diffusion of the pair of substitutional Ru and a vacancy on Ti sites along the (011) twin boundary in C54 TiSi2 (with a the shortest axis and c the longest) was studied in RPBE (remark: not checked against measurements), where its defect segregation energy with respect to bulk TiSi2 (negative = bound) equals -0.31 eV.

diffusion of the Si self-interstitial along the coincidence interface of C54 TiSi2(001) with Ti-terminated TiN(111) (matched at 7:19 surface cells, rotated by 4.2°, TiN strained by -3.1% and -3.6%, with a the shortest axis and c the longest) was studied in DFT-r2SCAN (remark: this method missed its lab check; an idealized interface; the host has moments that may be an artifact; not relaxed in its magnetic state; the interface was relaxed in a higher electronic state), where its defect segregation energy with respect to bulk TiSi2 (negative = bound) equals -2.37 eV.

diffusion of the interstitial H along the coincidence interface of C54 TiSi2(001) with Ta-terminated WC-type TaN(0001) (matched at 7:19 surface cells, rotated by 4.2°, TaN strained by -1.2% and -1.8%, with a the shortest axis and c the longest) was studied in RPBE (remark: the same calculation in r2SCAN missed its lab check; an idealized interface; not relaxed in its magnetic state), where its defect segregation energy with respect to bulk TiSi2 (negative = bound) equals -0.64 eV.